Computed values

| compound | case | functional | remark | relative energy with respect to the polar structure [meV per 10-atom cell] |
|---|---|---|---|---|
| monolayer AgInP2Se6 with a CuInP2S6-type structure | in a form with no polar shift, on its own relaxed lattice | DFT-PBEsol | not checked against measurements; it has no polar well | 0.0 |
| monolayer AgLaP2Se6 with a CuInP2S6-type structure | in a form with no polar shift, on its own relaxed lattice | DFT (LDA) | not checked against measurements | 253.65 |